Calculations on zinc substituting for platinum in Cu3Au-type Pt3Sn (substituted fraction x = 1/24) with HSE yield a D(E) averaged from about 0.4 eV below to about 0.4 eV above EF of 0.204 states/eV per atom. With rVV10, we obtain for S7TeVW3 (P3m1, no. 156) a D(E) averaged from about 0.4 eV below to about 0.4 eV above EF of 0.183 states/eV per atom, a spin polarization ratio near the Fermi energy of -27.31 % and a highest spin magnetic moment among all atomic sites of 0.675 Bohr magnetons. With N12, we obtain for AlCr6Ge (Pm-3, no. 200) a D(E) averaged from about 0.4 eV below to about 0.4 eV above EF of 0.745 states/eV per atom. With r²SCAN, we obtain for sulfur substituting for selenium in NSeTi3 (Cmcm, no. 63) (substituted fraction x = 1/6) a D(E) averaged from about 0.4 eV below to about 0.4 eV above EF of 0.586 states/eV per atom.